Computed values

Compound & System & Theory & Remark & Result \\
\hline
SiO(a) → O(a) + Si(a) on the NbSi$_2$(10$\bar{1}$2) surface terminated by Si & - & harmonic transition-state theory on rev-vdW-DF2 & this method missed its lab check on barriers; the surface itself rearranges & 200 °C forward rate constant, log10(k/s⁻¹) 9.1; 300 °C forward rate constant, log10(k/s⁻¹) 9.8; 400 °C forward rate constant, log10(k/s⁻¹) 10.2; log₁₀(k_−1/s⁻¹), reverse step, per site with θ = 1 for each reacting adsorbate, T = 300 °C 7.1; log10 of the reactive sticking probability at 300 °C 0.0 \\
gas-phase dissociation Cu(acac)(NCMe) → Cu(acac) + MeCN & NCMe: acetonitrile, acac: acetylacetonato & B2GP-PLYP-D3(BJ)//ωB97X-D3(BJ) & not checked against measurements & bond dissociation energy (BDE) at 0 K 1.25 eV \\
gas-phase reaction Mo2O2Cl6 → 2 MoOCl3 & - & CCSD(T)//PBE0-D3(BJ) & not checked against measurements; a ground state's spin is unsure & ΔH$_d$ at 298 K (dissociation) 121.3 kJ/mol \\
180° domain wall on the (110) plane in tetragonal PbTiO$_3$ & with a and b clamped to SrTiO3 & r2SCAN & not checked against measurements & domain wall energy 211.6 mJ/m²; domain-wall migration barrier per unit area 161.4 mJ/m²; polarization change from one side of the DW to the other 207.1 μC cm⁻² \\
gas-phase reaction WF4 → WF3 + F & - & a collision-limit estimate on ωB97M(2)//PBE0-D3(BJ) with Lindemann falloff & not checked against measurements; the products need a change of spin & log10 of the upper-bound first-order rate constant (s⁻¹) at 300 °C under 100 Pa of N$_2$ -31.1 \\
Si(100)-(2×1), with one Cl on each dimer atom & etch step Cl2(g) → Cl (held as an anion, near the surface but with no covalent bond to it) + Cl (on a further Si and a further Si), with the surface's Si-Si parted (the first reaction of Cl2 near the Si-Si back bond of (*Si)SiCl3; once the site has reacted with 2 Cl2), 1.18 nm² cell & r²SCAN+rVV10 & includes the strain of a crowded layer & ZPVE correction to the activation barrier from the adsorbed state 0.01 eV; zero-point contribution to the energy of the transition state above the separated reactants 0.02 eV; zero-point vibrational energy correction to the adsorption energy before reaction 0.01 eV; zero-point energy correction to the reaction energy, from separated reactants to product 0.03 eV \\
Fe_Ga-H complex near the a-Al$_2$O$_3$/a-InGaZnO$_4$ interface & 2.3 Å into the a-InGaZnO$_4$ from interface 1 & HSE06 & one site in one model; one charge is only metastable; the glass itself may hold the carrier; this method missed its lab check & (+1/0) charge transition level above the VBM of amorphous InGaZnO$_4$ 3.02 eV \\
the reaction NH* + O* → OH* + N* on Si-terminated TaSi2(10-12) & - & optB88-vdW//rev-vdW-DF2 & not checked against measurements; the surface itself rearranges & Δ$_r$E for separately adsorbed species 1.04 eV \\
product complex for the gas-phase ligand-exchange reaction SnCl$_2$ + Al(CH$_3$)$_3$ → Sn(CH$_3$)Cl + Al(CH$_3$)$_2$Cl & S = 0 & ωB97X-D3(BJ) & - & relative entropy at 298 K and 1 bar (vs. separated reactants) -173.7 J/(mol K); Cl–Al distance for the extra bond between the two reactants 2.29 angstrom; Mayer bond order of the additional Cl–Al bond between the two reactants 0.64; overall charge on the first reactant's atoms by Hirshfeld (stockholder) partitioning 0.10 e \\
Cl-covered Cu(100) (3.9 Cl atoms per nm² on the terrace) & etch step *CuCl + *Cl → CuCl2(g) (the Cu is an adatom, and takes Cl from the terrace), periodic surface cell, 1.01 nm² in area & r²SCAN+rVV10 & - & Cu-Cl separation at the saddle point (bond formed in the reaction) 2.84 angstrom; Cu–Cl separation at the saddle point (shortest of 4 bonds broken in the reaction) 2.30 angstrom; Cu–Cl separation at the saddle point (longest of 4 bonds broken in the reaction) 3.08 angstrom; lower bound on the imaginary frequency of the transition state 96 cm⁻¹ \\
antipolar Pbca ZrO$_2$ (100) slab in vacuum (5 cation layers) & clean slab, indexed to a 10.1 × 5.3 × 5.1 Å bulk cell & r²SCAN+rVV10 & the same calculation in HSE06 missed its lab check; it may have no barrier to the lower form; only metastable; the k-mesh can miss a band edge & ionization energy from the bulk VBM at the surface with the higher vacuum level 7.76 eV; IE from the bulk valence band edge (lower-E$_{vac}$ face) 7.69 eV \\
gas-phase dissociation Hthd → (CH3)3CC(OH)CHCO + tBu & parent molecule: 2,2,6,6-tetramethyl-3,5-heptanedione (enol) & B2GP-PLYP-D3(BJ)//ωB97X-D3(BJ) & not checked against measurements & bond dissociation energy (BDE) at 0 K 3.50 eV \\
gaseous NiCl2(PH3) & name: dichloro(phosphine)nickel & binary-encounter-Bethe (BEB) theory on Hartree-Fock orbitals with an ωB97M-V threshold & not checked against measurements; its ionization threshold is unsure; Hartree-Fock's electronic state may differ from DFT's & maximum of the total ionization cross section σ$_{ion}$(E) for electron collisions 13.3 Å²; position of the maximum in the electron ionisation cross-section 72 eV \\
freestanding (010)-oriented Hf$_{0.5}$Zr$_{0.5}$O$_2$ thin film 6 cation layers thick, cut from the ferroelectric orthorhombic Pca2_1 phase & c as the polar axis, Hf layers alternating with Zr layers, each surface carrying 1 adsorbed HCl per 27 Å² & r²SCAN on r²SCAN+rVV10 geometries & not checked against measurements & surface energy (mean of both faces, relative to the crystal and free HCl at 0 K) 0.74 J/m²; E$_{form}$ from bulk monoclinic P21/c and free molecular HCl at 0 K 258.9 meV per cation; bulk energy of the parent phase with respect to monoclinic P21/c bulk 54.6 meV per cation; average adsorption energy E$_{ads}$ per HCl molecule, referenced to the clean slab (negative if favourable) -2.026 eV \\
reaction MoO2Cl2(g) + 2/9 (CH3)3CNH2(g) → Mo(s) + 8/9 CO2(g) + 1/9 N2(g) + 2 HCl(g) + 2/9 H2O(g) & - & CCSD(T) with measured sublimation enthalpies & - & Δ$_r$H(298 K) 0.48 eV \\
gaseous LuOCl & name: chlorooxolutetium & CCSD(T)//ωB97X-D3(BJ) & not checked against measurements & vertical IP 9.30 eV; first adiabatic ionization energy 8.78 eV; vertical electron affinity EA_v 1.55 eV; adiabatic electron affinity 1.72 eV; E(neutral) − E(anion) at the anion's equilibrium geometry 1.71 eV \\